At the r2SCAN level, Mg2Ir2PdZn5 (P4/mbm) shows a plasma frequency of 4.02 eV, a Fermi-surface rms average of vF of 4.93 ×10⁵ m/s, a product of electrical resistivity ρ and carrier mean free path λ of 16.6 ×10⁻¹⁶ Ω m², a smallest intraband plasma frequency of 3.59 eV, an ωp,max of 4.77 eV and a resistivity–mean free path product along the best axis of 14.2 ×10⁻¹⁶ Ω m².
According to r2SCAN+rVV10, strontium subnitride (P-3m1, #164) has a plasma frequency of 2.66 eV, a Fermi-surface rms average of vF of 5.33 ×10⁵ m/s, a product of electrical resistivity ρ and carrier mean free path λ of 37.0 ×10⁻¹⁶ Ω m², a smallest intraband plasma frequency of 1.03 eV, an ωp,max of 3.18 eV and a resistivity–mean free path product along the best axis of 25.9 ×10⁻¹⁶ Ω m².
According to r2SCAN, Ca2 Sn3 Zn1 (P63/mmc, #194) has a plasma frequency of 1.40 eV, a Fermi-surface rms average of vF of 4.40 ×10⁵ m/s, a product of electrical resistivity ρ and carrier mean free path λ of 119 ×10⁻¹⁶ Ω m², a smallest intraband plasma frequency of 1.35 eV, an ωp,max of 1.48 eV and a resistivity–mean free path product along the best axis of 116 ×10⁻¹⁶ Ω m².
According to r2SCAN, Bi1 Ca1 Pd2 (Pmmn, #59) has a plasma frequency of 3.99 eV, a Fermi-surface rms average of vF of 5.27 ×10⁵ m/s, a product of electrical resistivity ρ and carrier mean free path λ of 17.5 ×10⁻¹⁶ Ω m², a smallest intraband plasma frequency of 2.96 eV, an ωp,max of 4.78 eV and a resistivity–mean free path product along the best axis of 12.9 ×10⁻¹⁶ Ω m².
According to r2SCAN, Ti8Nb2Ir (C2/m) has a plasma frequency of 2.17 eV, a Fermi-surface rms average of vF of 1.72 ×10⁵ m/s, a product of electrical resistivity ρ and carrier mean free path λ of 19.7 ×10⁻¹⁶ Ω m², a smallest intraband plasma frequency of 1.91 eV, an ωp,max of 2.46 eV and a resistivity–mean free path product along the best axis of 15.5 ×10⁻¹⁶ Ω m².
According to r2SCAN, Pd16SbP5 (P-1) has a plasma frequency of 2.44 eV, a Fermi-surface rms average of vF of 2.94 ×10⁵ m/s, a product of electrical resistivity ρ and carrier mean free path λ of 26.3 ×10⁻¹⁶ Ω m², a smallest intraband plasma frequency of 2.22 eV, an ωp,max of 2.57 eV and a resistivity–mean free path product along the best axis of 23.6 ×10⁻¹⁶ Ω m².
At the r2SCAN level, Ti2RhZn (P4/mmm) shows a plasma frequency of 4.35 eV, a Fermi-surface rms average of vF of 3.81 ×10⁵ m/s, a product of electrical resistivity ρ and carrier mean free path λ of 10.5 ×10⁻¹⁶ Ω m², a smallest intraband plasma frequency of 3.92 eV, an ωp,max of 5.09 eV and a resistivity–mean free path product along the best axis of 8.07 ×10⁻¹⁶ Ω m².
According to r2SCAN, Ca1 Ni2 Sn1 (P63/mmc, #194) has a plasma frequency of 5.16 eV, a Fermi-surface rms average of vF of 6.03 ×10⁵ m/s, a product of electrical resistivity ρ and carrier mean free path λ of 11.5 ×10⁻¹⁶ Ω m², a smallest intraband plasma frequency of 2.98 eV, an ωp,max of 5.96 eV and a resistivity–mean free path product along the best axis of 8.84 ×10⁻¹⁶ Ω m².
According to r2SCAN, Ge1 Rh1 Sc2 (P21/m, #11) has a plasma frequency of 3.51 eV, a Fermi-surface rms average of vF of 4.73 ×10⁵ m/s, a product of electrical resistivity ρ and carrier mean free path λ of 20.6 ×10⁻¹⁶ Ω m², a smallest intraband plasma frequency of 1.84 eV, an ωp,max of 5.25 eV and a resistivity–mean free path product along the best axis of 10.3 ×10⁻¹⁶ Ω m².
At the r2SCAN level, Al1 Ni2 Sc1 (Fm-3m, #225) shows a plasma frequency of 5.41 eV, a Fermi-surface rms average of vF of 5.30 ×10⁵ m/s and a product of electrical resistivity ρ and carrier mean free path λ of 9.01 ×10⁻¹⁶ Ω m².
At the r2SCAN level, Ca1 Mg9 Y2 (R-3m, #166) shows a plasma frequency of 3.55 eV, a Fermi-surface rms average of vF of 4.14 ×10⁵ m/s, a product of electrical resistivity ρ and carrier mean free path λ of 17.6 ×10⁻¹⁶ Ω m², a smallest intraband plasma frequency of 3.47 eV, an ωp,max of 3.60 eV and a resistivity–mean free path product along the best axis of 17.2 ×10⁻¹⁶ Ω m².
At the r2SCAN+rVV10 level, Y2IrTe (R3m) shows a plasma frequency of 3.27 eV, a Fermi-surface rms average of vF of 4.00 ×10⁵ m/s, a product of electrical resistivity ρ and carrier mean free path λ of 20.4 ×10⁻¹⁶ Ω m², a smallest intraband plasma frequency of 3.09 eV, an ωp,max of 3.35 eV and a resistivity–mean free path product along the best axis of 17.2 ×10⁻¹⁶ Ω m².
According to r2SCAN, Co1 Fe1 Si2 Y1 (I-4m2, #119) has a plasma frequency of 4.13 eV, a Fermi-surface rms average of vF of 4.80 ×10⁵ m/s, a product of electrical resistivity ρ and carrier mean free path λ of 14.1 ×10⁻¹⁶ Ω m², a smallest intraband plasma frequency of 3.71 eV, an ωp,max of 4.87 eV and a resistivity–mean free path product along the best axis of 10.4 ×10⁻¹⁶ Ω m².
According to r2SCAN, Ti2CuZn (P4/mmm) has a plasma frequency of 5.26 eV, a Fermi-surface rms average of vF of 4.77 ×10⁵ m/s, a product of electrical resistivity ρ and carrier mean free path λ of 8.95 ×10⁻¹⁶ Ω m², a smallest intraband plasma frequency of 4.99 eV, an ωp,max of 5.39 eV and a resistivity–mean free path product along the best axis of 8.32 ×10⁻¹⁶ Ω m².
According to r2SCAN, Co6 Hf2 Mn1 (Fmmm, #69) has a plasma frequency of 3.37 eV, a Fermi-surface rms average of vF of 3.01 ×10⁵ m/s, a product of electrical resistivity ρ and carrier mean free path λ of 16.3 ×10⁻¹⁶ Ω m², a smallest intraband plasma frequency of 2.20 eV, an ωp,max of 3.92 eV and a resistivity–mean free path product along the best axis of 13.4 ×10⁻¹⁶ Ω m².
At the r2SCAN level, As4 Ni2 Pd2 Ti1 Zr2 (Pm, #6) shows a plasma frequency of 0.88 eV, a Fermi-surface rms average of vF of 2.17 ×10⁵ m/s, a product of electrical resistivity ρ and carrier mean free path λ of 149 ×10⁻¹⁶ Ω m², a smallest intraband plasma frequency of 0.69 eV, an ωp,max of 1.03 eV and a resistivity–mean free path product along the best axis of 109 ×10⁻¹⁶ Ω m².